Simulation summary

[DFT (PBEsol)] Ru_3/O-TiN(111) (full O layer on the next N sites), lowest-energy geometry found, no chemical reaction with the support (remark: the same calculation in r2SCAN+rVV10 missed its lab check; rests on an intact structure that is metastable against reacting with the surface; its magnetic state differs between methods; an idealized termination): reaction energy for cluster(N) → cluster(N−1) + isolated adatom, all adsorbed = 0.79 eV
[r2SCAN+rVV10//rev-vdW-DF2] the reaction NH3* → NH2* + H* on Mo(110) precovered with 7.1 NH per nm², 1.12 nm² cell (remark: the same calculation in rev-vdW-DF2 missed its lab check on clean surfaces' barriers; the layer rearranges into a lower form than its reference; the layer has a lower arrangement that the search missed; counts from the reactant's rearranged layer; the search may have missed a lower arrangement of the layer): barrier height from the adsorbed reactant to the transition state = 0.65 eV
[LAK on r2SCAN geometries] low-density non-crystalline InGaZnO4 (mass density 4.75 g/cm³), O atom (bonded to 1 In, 1 Ga and 1 Zn; 2.89 Å from the defect) at interstitial H (charge -1; as H on metal; nearest metals Ga at 1.7 Å, Zn at 1.8 Å, Ga at 3.1 Å, In at 3.4 Å and In at 3.5 Å) (remark: such values missed their lab check; a learned potential made the glass; usually not the lowest form at this charge): ¹⁷O quadrupole coupling C_Q (eQV_zz/h) = 4.47 MHz
[r2SCAN on HSE06 geometries] alpha-quartz SiO2, complex formed by a C dopant on a Si site and the O self-interstitial, charge -1, spin 1/2, about C1 symmetry, nucleus: C with 4 O at 1.32 to 1.42 Å, part of the defect, 2.77 Å from the atom with the most spin (remark: this charge is never the stable one): Voronoi spin population of the atom = -0.003 electrons
[r2SCAN meta-GGA] Ag solute at the (10-12)[1-210] symmetrical tilt grain boundary in hcp Ru, X_Ru substitutional at the GB, distance to GB plane 2.9 Å, one X atom per 0.69 nm² (remark: this method missed its lab check): ΔE_seg (bulk Ru substitutional reference, negative = exothermic segregation) = -0.16 eV
[r2SCAN+rVV10] otherwise H-covered Si(110), band of the Si-Si stretch of SiH2 bonded to two Si (mixed with the Si-Si stretch of SiH3 bonded to Si; motion of the slab's own bonds; one mode per cell) at the reacting site after the step Si2H6(g) → Si2H5* + H* (at two bonded surface atoms (bare Si and bare Si)), 1.3 nm² cell (remark: not checked against measurements; this method's intensities are noisy on Si and Ge, and weak ones by twofold or more; the product may have lower forms): IR intensity per cell with the field normal to the surface = 0.3 km/mol
[HISS] N on O's site in amorphous In-Ga oxide (In:Ga = 1:2), at an O site originally bonded to Ga at 1.93 Å, Ga at 1.95 Å, Ga at 1.97 Å, In at 2.15 Å (remark: a learned potential made the glass; not checked against measurements, and a related check on crystals missed; one site in one model; may include the glass's own relaxation; includes a lasting rearrangement of the glass): (+1/-1) defect level below the bottom of the conduction band = 1.16 eV, (+1/-1) defect level above the top of the valence band = 2.79 eV
[transition-state theory on rev-vdW-DF2//r2SCAN+rVV10] OH-terminated amorphous HfO2 (6.7 OH nm⁻²), (cyclopentadienyl)trimethoxohafnium adsorbed on a full inhibitor layer of bis(dimethylamino)dimethylsilane (bound by SiMe2(NMe2)2 + H* → SiC4H12N* + C2H7N; 1.7 per nm²), less one molecule per cell,, cell footprint 1.19 nm², gas pressure set to 10 Pa (remark: not checked against measurements; one patch of a glass that a learned potential made; with estimated vibrations): lg θ_eq for molecular adsorption at 250 °C, with no reactions considered = -5.6
[DFT-LDA] anatase TiO2 with 6 Zr for Ti in 8 formula units, one quasi-random cell, stress-free, space group P-1, the ideal anatase cell's axes a ≤ b (remark: not checked against measurements): unit cell parameter a = 3.897 angstrom, cell length b = 3.909 angstrom, unit-cell dimension c = 10.364 angstrom, V_f.u. = 39.46 Å^3, largest deviation of α, β or γ from 90° = 1.5 degrees
[LC-ωPBE-D3(BJ)/SMD//B3LYP-D4] aqueous reaction H15FSi10 (SMILES F[Si]12[SiH2][SiH]3[SiH2][SiH]([SiH2][SiH]([SiH2]3)[SiH2]1)[SiH2]2) + H2O2 → H15FOSi10 (SMILES F[Si]12O[SiH2][SiH]3[SiH2][SiH]([SiH2][SiH]([SiH2]3)[SiH2]1)[SiH2]2) + H2O, 1 mol dm⁻³ in pure water, undissociated forms, no explicit solvent (remark: checked against only a few measurements): Δ_rG(25 °C) = -488.4 kJ mol⁻¹
[rev-vdW-DF2] surface reaction CpAl(CH3CH(CH2)CH3)2(ads) → Al(CH3CH(CH2)CH3)2(ads) + Cp(ads) on Al/Ir-terminated IrAl(110) (remark: this method missed its lab check): barrier height from the adsorbed reactant to the transition state = 0.38 eV, apparent activation barrier, referenced to the gas-phase reactant = -2.90 eV
[transition-state theory with Eckart tunneling on r2SCAN-D4//ωB97X-D3(BJ)] the gas-phase reaction Mo(CO)5 + Si(OH)(OSiH3)3 → MoH(OSi(OSiH3)3)(CO)5, second reactant: a molecular model of a lone silanol; surface modeled: silica (remark: not checked against measurements): log10 k at 100 °C (high-pressure limit, k in cm³ molecule⁻¹ s⁻¹) = -24.8, log10 k at 200 °C (high-pressure limit, k in cm³ molecule⁻¹ s⁻¹) = -23.1, log10 k at 300 °C (high-pressure limit, k in cm³ molecule⁻¹ s⁻¹) = -22.0, log10 k at 400 °C (high-pressure limit, k in cm³ molecule⁻¹ s⁻¹) = -21.2
[r2SCAN+rVV10] MgCp2 adsorbed on bare α-Al2O3(0001), coverage 0.73 per nm², intact (remark: partly dissociated, with a bond stretched by over 18%): adsorbate net charge from Bader analysis = 0.12 e, shift in the local vacuum level above the surface upon adsorption = 0.38 eV
[r2SCAN on r2SCAN+rVV10 geometries] clean Rh(111) surface, reacted InMe3 (split into CH3In (on Rh) and 2 × CH3 (on Rh)), adsorbate coverage of 1.01 per nm² (remark: other products may be lower): work function after adsorption = 4.13 eV
[optB88-vdW//rev-vdW-DF2] elementary step *N(CH3)2 → *CH3NCH2 + *H on the Si/Ti-terminated (131) facet of TiSi2 (C54 structure, a < b < c) (remark: the same calculation in rev-vdW-DF2 missed its lab check): barrier height from the adsorbed reactant to the transition state = 1.20 eV
[r2SCAN + harmonic transition-state theory] O vacancy near the interface of monoclinic HfO2 with its (001) face on amorphous SiO2, 0.7 Å into the monoclinic HfO2 from interface 1, total charge +2, reaction: H in the O vacancy + H on a nearby anion → the vacancy + H2 (remark: one path at one site in one model; only H's modes are counted; no tunnelling; not checked against measurements): forward kinetic isotope effect, k_H/k_D, at 125 °C = 2.9, forward kinetic isotope effect, k_H/k_D, at 400 °C = 2.1, reverse-rate isotope ratio, H over D, at T = 125 °C = 2.3, reverse-rate isotope ratio, H over D, at T = 400 °C = 2.0